First-principles data

Crystal  Space group  Case  Functional  Remark  Result  experiment
orthorhombic Pd₃Au₃In₂  Pmmm  -1.5% axial strain along [001] at fixed cross-section  r²SCAN  -  reflectance at 589 nm 61.15 %; refractive index at 589 nm 2.364; extinction coefficient at 589 nm 3.609; refractive index at 193 nm 1.479; extinction coefficient at 193 nm 1.738  -
cubic SmIr₃B  Pm3̄m  -  r²SCAN  -  reflectance at 589 nm 48.59 %; refractive index at 589 nm 3.675; extinction coefficient at 589 nm 2.595; refractive index at 193 nm 1.832; extinction coefficient at 193 nm 2.422  -
tetragonal Pd₉CuSn₂  P4/mmm  -  GGA-PBEsol  -  reflectance at 589 nm 66.48 %; refractive index at 589 nm 2.319; extinction coefficient at 589 nm 4.081; extinction coefficient at 193 nm 1.604  -
zinc-blende tungsten carbide  -  -  r²SCAN  doubtful: two programs disagree under PBEsol  reflectance at 589 nm 55.31 %; extinction coefficient at 589 nm 3.325  -
monoclinic InBiSb₂S₃Te₃  Pm  -  rev-vdW-DF2  -  reflectance at 589 nm 60.41 %; refractive index at 589 nm 4.595; extinction coefficient at 589 nm 3.889; refractive index at 193 nm 1.394; extinction coefficient at 193 nm 1.482  -
rock-salt SnTe  Fm-3m  +0.5% uniaxial strain along [111]  GGA-PBEsol  -  reflectance at 589 nm 72.75 %; refractive index at 589 nm 3.189; extinction coefficient at 589 nm 5.409; refractive index at 193 nm 1.478; extinction coefficient at 193 nm 2.106  unstrained SnTe (rock salt, Fm-3m): refractive index = 6.5 (300 K)
AgCu2AsSe4  P-42m  -  DFT-LDA  -  reflectance at 589 nm 51.56 %; refractive index at 589 nm 3.023; extinction coefficient at 589 nm 2.963; refractive index at 193 nm 1.730; extinction coefficient at 193 nm 2.228  -
TiAl3-type Pd₃In  I4/mmm  applied [100]–[001] shear of +3.6%  r²SCAN  -  reflectance at 589 nm 62.66 %; refractive index at 589 nm 2.405; extinction coefficient at 589 nm 3.764; extinction coefficient at 193 nm 1.438  -
tetragonal ordered HgS₀.₈Te₀.₂  I4̄  -  GGA-PBEsol  -  reflectance at 589 nm 35.58 %; refractive index at 589 nm 3.390; extinction coefficient at 589 nm 1.333; refractive index at 193 nm 2.188; extinction coefficient at 193 nm 1.719  -
tetragonal ordered CdSnS₀.₅Te₁.₅  P4/mmm  -  GGA-PBEsol  -  reflectance at 589 nm 55.01 %; refractive index at 589 nm 3.818; extinction coefficient at 589 nm 3.276; refractive index at 193 nm 1.401; extinction coefficient at 193 nm 1.943  -
cubic Ti₄B₃C  Pm3̄m  in the Hf₄B₃C lattice  GGA-PBEsol  -  reflectance at 589 nm 45.20 %; refractive index at 589 nm 2.828; extinction coefficient at 589 nm 2.447; refractive index at 193 nm 1.196; extinction coefficient at 193 nm 2.055  -
tetragonal tungsten(VI) oxide  P4/ncc  uniaxial strain ∥ [001]: -0.75%  GGA-PBEsol  doubtful  reflectance at 589 nm 29.79 %; extinction coefficient at 589 nm 0.789  -
rhombohedral Ti₃S₂SeTe₃  R3  -  r2SCAN+D3(BJ)  -  reflectance at 589 nm 35.58 %; refractive index at 589 nm 2.976; extinction coefficient at 589 nm 1.634; refractive index at 193 nm 1.350; extinction coefficient at 193 nm 1.435  -
hexagonal CdIn₂HfO₆  P6̄m2  -  mBEEF  -  reflectance at 589 nm 11.29 %; refractive index at 589 nm 2.001; extinction coefficient at 589 nm 0.130; refractive index at 193 nm 2.024; extinction coefficient at 193 nm 0.704  -
tetragonal Ru₄CuAl₅  P4/mmm  -  r²SCAN  -  reflectance at 589 nm 44.24 %; refractive index at 589 nm 2.065; extinction coefficient at 589 nm 2.328; refractive index at 193 nm 2.190; extinction coefficient at 193 nm 1.462  -
tetragonal Nb₇Si  I4/mmm  -  r²SCAN  -  reflectance at 589 nm 63.07 %; refractive index at 589 nm 2.637; extinction coefficient at 589 nm 3.916; refractive index at 193 nm 1.159; extinction coefficient at 193 nm 2.942  -
orthorhombic SnMgSe₂  Pmmn  -  HSE  -  reflectance at 589 nm 38.04 %; refractive index at 589 nm 4.094; refractive index at 193 nm 1.745; extinction coefficient at 193 nm 1.791  -
Mn7Ru  I4/mmm  -  r²SCAN  not the ground state; doubtful  reflectance at 589 nm 66.79 %; refractive index at 589 nm 3.492; extinction coefficient at 589 nm 4.678; refractive index at 193 nm 0.786; extinction coefficient at 193 nm 2.455  -
KAgCl3  R-3c  started as R3c  GGA-PBEsol  doubtful: two programs disagree under PBEsol  reflectance at 589 nm 20.75 %  -
trigonal FePtSe  P3̄m1  in the FeNiSe lattice  r2SCAN+D3(BJ)  -  reflectance at 589 nm 56.22 %; refractive index at 589 nm 2.533; extinction coefficient at 589 nm 3.265; refractive index at 193 nm 1.984; extinction coefficient at 193 nm 1.998  -
tetragonal Zr₂GeBiTe₂  P4̄m2  -  rSCAN  -  reflectance at 589 nm 48.95 %; refractive index at 589 nm 3.916; extinction coefficient at 589 nm 2.553; refractive index at 193 nm 1.134; extinction coefficient at 193 nm 2.342  -
TiMoNiGa5  Pmm2  -  r²SCAN  -  reflectance at 589 nm 45.29 %; refractive index at 589 nm 3.398; extinction coefficient at 589 nm 2.345; refractive index at 193 nm 1.766; extinction coefficient at 193 nm 3.028  -
rhombohedral ordered Mg₀.₈Hg₀.₂Te  R3̄m  -  MS-PBEl  -  reflectance at 589 nm 36.70 %; refractive index at 589 nm 3.759; extinction coefficient at 589 nm 1.052; refractive index at 193 nm 1.404; extinction coefficient at 193 nm 2.496  -
tetragonal NbPd  P4/mmm  -  GGA-PBEsol  doubtful: the cell isn't fully relaxed  reflectance at 589 nm 46.01 %; refractive index at 589 nm 3.003; extinction coefficient at 589 nm 2.495; refractive index at 193 nm 2.304; extinction coefficient at 193 nm 2.116  -